r²SCAN ΔSCF on r²SCAN+rVV10 geometries run on pristine surface of amorphous InGaZnO4, Si atom (in C3H9Si; bonded to 3 C, and to O of the surface) of reacted SiMe3Cl (split into C3H9Si (on O) and Cl (on Zn)), adsorbed at a surface density of 0.86 × 10¹⁴ per cm² (remark: not checked against measurements; one small patch, and a learned potential made the glass; other products may be lower) finished: Si 2p3/2 binding energy shift relative to Si bonded to 3 C and one Cl in gas-phase SiMe3Cl = 0.03 eV, initial-state part of the Si 2p3/2 shift (relative to Si bonded to 3 C and Cl in gaseous SiMe3Cl) = 0.92 eV, final-state (screening) part of the Si 2p3/2 shift (relative to Si bonded to 3 C and Cl in gaseous SiMe3Cl) = -0.89 eV
r²SCAN+rVV10 run on amorphous SiO2 with 4.1 OH per 100 Å² of surface, (cyclopentadienyl)tris(dimethylamido)hafnium adsorbed on a full inhibitor layer of 2,2,6,6-tetramethyl-3,5-heptanedione (enol) (bound by Hthd + OH* → C11H19O2* + H2O; 1.4 per nm²), less one molecule per cell,, in-plane cell area 1.45 nm² (remark: not checked against measurements; one patch of a glass that a learned potential made; the slab has a lower form) finished: energy of molecular adsorption, with negative values meaning bound = -1.05 eV